When an O atom (bonded to 3 In and 1 Zn; 2.51 Å from the defect) at an O vacancy holding two H (charge 0; as two H on metals; the missing O was bonded to 3 In and 1 Zn; nearest metals In at 2.0 Å, Zn at 2.1 Å, In at 2.2 Å, In at 2.3 Å and Zn at 3.6 Å) in amorphous In-Ga-Zn oxide (In:Ga:Zn = 2:1:2) is calculated with HSE06 on r2SCAN geometries (remark: such values missed their lab check; a learned potential made the glass), the ¹⁷O quadrupole coupling C_Q (eQV_zz/h) is 2.14 MHz.
When the reaction Co(Me-amd)2* → Co(CH3NC(CH2)NCH3)(Me-amd)* + H* on Si-terminated CoSi2(111) precovered with 6.1 I per nm² (1.49 nm² cell, Me-amd: N,N'-dimethylacetamidinate) is calculated with RPBE//rev-vdW-DF2 (remark: an adsorbed state may be short-lived; the surface itself rearranges; the search may have missed a lower arrangement of the layer; the reactant is unbound in this method, so this means little), the activation barrier relative to the adsorbed reactant is 2.50 eV.
When the reactant complex of the gas-phase protolysis Co(Me-amd)2 + HCOOH → Co(Me-amd)(HCOO) + HMe-amd (quartet; HMe-amd: N,N'-dimethylacetamidine, Me-amd: N,N'-dimethylacetamidinate) is calculated with ωB97M-V//ωB97X-D3(BJ) (remark: not checked against measurements), the relative enthalpy ΔH at 298 K (isolated reactants taken as zero) is -45.4 kJ/mol.
We ran r2SCAN+rVV10 on a neutral As atom on Ge's site in Cl-covered Ge(110) (1.36 nm² cell) (remark: this method missed its lab check; includes the strain of a crowded layer) and found that its segregation energy from the sixth atomic layer to the top atomic layer, negative if favourable is -0.20 eV, its segregation energy from the 6th to the 2nd atomic layer, negative if favorable is -0.06 eV, its layer-6-to-layer-4 segregation energy, negative values favour segregation is -0.05 eV and its segregation energy from layer 6 to the outermost layer, with the receiving site's Cl lost to the gas phase as ½ Cl2 (negative values favour segregation) is -0.14 eV.
We ran r2SCAN+rVV10 on the reaction Ca-O + HF → Ca-F + H-O of one molecule with one Ca-O bond in CaMgSi2O6 with an amorphous structure (at one 2.26 Å bond picked as typical, with the attacked Ca bonded to 6 O, and the leaving O to 1 Si and 3 Ca at angles of 90°, 117° and 127° to the bond) (remark: this method missed its lab check on reaction energies; a learned potential made the glass; other bonds change too; the search is unsure in glasses with a metal; the molecule falls apart with no barrier; the attacked bond doesn't fully break; includes a lasting rearrangement of the glass) and found that its change in Gibbs free energy on reaction at 1 bar per gaseous species and 25 °C is 0.38 eV, its change in Gibbs free energy on reaction at 1 bar per gaseous species and 400 °C is 0.96 eV and its change in Gibbs free energy on reaction at 1 bar per gaseous species and 900 °C is 1.72 eV.
We ran HISS on an Y atom occupying a Ge lattice site in rutile GeO2 (net spin 2 μB at charge +1 and 1 μB at charge 0) (remark: such barriers missed their lab check, and real ones can be far lower) and found that its height of the crossing point above the initial-state minimum in the configuration coordinate diagram, hole capture at q = 0 is 0.10 eV.
We ran DFT (r2SCAN) on an interstitial W in PSG, P/Si = 0.125 (charge +3, mean over cells' lowest sites) (remark: this method missed its lab check; the glass is a bond-switching model) and found that its nearest-neighbor distance of W is 1.87 Å.
When the abstraction MoCl5(g) + GeH3(g) → MoCl4(g) + GeH3Cl(g) is calculated with PW6B95-D3(BJ)//ωB97X-D3(BJ) (remark: the same calculation in ωB97M-V missed its lab check on transition metals' reaction enthalpies), the ΔHr(T = 298 K) is -229.0 kJ/mol.
We ran r2SCAN on r2SCAN+rVV10 geometries on an Al atom (in AlCl2; bonded to 2 Cl, and to 4 W of the surface) of the adsorbed product of the step AlCl3 → AlCl2* + Cl* on uncovered (110) face of tungsten (coverage 0.88 per nm²) (remark: the product may have lower forms) and found that its ground-state Bader charge of Al is 1.76 e, its Bader charge of Al with the core hole (hole charge included) is 0.82 e and its change in adsorbate Bader electron population from the ground state to the core-hole state (overestimates electron transfer) is 1.75.
When the reaction Ru(CH2CHCHCH2)(PhEt)* → Ru(CH2CHCHCH2)* + PhEt* on Ru(0001) precovered with 7.5 H per nm² (1.59 nm² cell, PhEt: ethylbenzene) is calculated with harmonic transition-state theory on rev-vdW-DF2 (remark: this method missed its lab check on clean surfaces' barriers; a bond is so stretched that an adsorbate may be little more than its pieces; may be too fast, as any rise to the separated fragments isn't counted), the log10(k1/s⁻¹), forward step, T = 200 °C is 12.6, the log10(k1/s⁻¹), forward step, T = 300 °C is 12.6 and the log10(k1/s⁻¹), forward step, T = 400 °C is 12.6.
We ran r2SCAN-D4/SMD//B3LYP-D4 on H3O⁺-assisted cleavage of the Al–N bond by HF in water for the Al(NH2)2(NH3)-NHAl(NH2)2(NH3) cluster model of AlN (3 further explicit waters, etchant at 1 mol/L, its parts already together, a path on which the metal first binds the new group) (remark: this method missed its lab check; the metal has fewer neighbors than in many solids, so may react far more easily than its film; the metal may hold too few waters; ωB97M-V's barriers on metals are below measured ones; forms with a further bridge, which can be much lower, were left out) and found that its activation free energy at 25 °C (largest rise from the reactants or any earlier minimum) is 70.3 kJ/mol and its common logarithm of the transition-state theory (TST) rate per bond per second with 1 molar pre-associated etchant at 25 °C is 0.5.
When the fourth intermediate in the aqueous cleavage of the Si-O bond of SiF3-OSiH3 (a cluster model of SiO2) by OH⁻ (6 further explicit waters, etchant at 1 mol/L, associative path; at this point: adduct) is calculated with ωB97M-V/SMD//B3LYP-D4, the Wiberg bond index of the Si–O bond to the leaving group is 0.34, the IAO charge on the central Si atom is 1.93 e and the IAO partial charge of the leaving oxygen atom is -0.85 e.